First-principles data

TiCoGe2 (P4/nmm), (100) surface, 7.4 Å film | LDA | density of electronic states g(E) within roughly 0.2 eV on either side of the Fermi level 0.649 states/eV per atom
FeCo4Ni4 (001) (#139), 3.5 Å film | r2SCAN+rVV10 (remark: doubtful) | density of electronic states g(E) within roughly 0.2 eV on either side of the Fermi level 0.746 states/eV per atom | spin polarization ratio near the Fermi energy -81.70 %
YPd2Sn (Fm-3m), (110) surface, 9.5 Å film | HISS | density of electronic states g(E) within roughly 0.2 eV on either side of the Fermi level 0.477 states/eV per atom
Zr3Ti2Ag (110) (#123), 8.7 Å film | WC | density of electronic states g(E) within roughly 0.2 eV on either side of the Fermi level 1.542 states/eV per atom
CaMgGa2Al, (100) film, about 11 Å thick, with Sn for the outermost Al | r²SCAN | density of electronic states g(E) within roughly 0.2 eV on either side of the Fermi level 0.378 states/eV per atom
CaPt2Ga2 (P4/nmm) | HISS+SOC | density of electronic states g(E) within roughly 0.2 eV on either side of the Fermi level 0.326 states/eV per atom
Au4In2Sb (#166) | r²SCAN | density of electronic states g(E) within roughly 0.2 eV on either side of the Fermi level 0.394 states/eV per atom
HfTaNb (11-20) (#156), 11.7 Å film | r2SCAN+SOC | density of electronic states g(E) within roughly 0.2 eV on either side of the Fermi level 1.335 states/eV per atom
TiNiZnIn (F-43m), (110) surface, 6.6 Å film | LDA | density of electronic states g(E) within roughly 0.2 eV on either side of the Fermi level 0.806 states/eV per atom
V3B2 (100) (#127), 11.4 Å film | LDA | density of electronic states g(E) within roughly 0.2 eV on either side of the Fermi level 0.636 states/eV per atom
tetragonal CrB (100), 5.8 Å film | r²SCAN (remark: doubtful) | density of electronic states g(E) within roughly 0.2 eV on either side of the Fermi level 0.578 states/eV per atom | spin polarization ratio near the Fermi energy 15.12 % | maximum site-projected spin moment 2.934 μ_B
MgLaNi2P2 (P-3m1) | LDA | density of electronic states g(E) within roughly 0.2 eV on either side of the Fermi level 0.492 states/eV per atom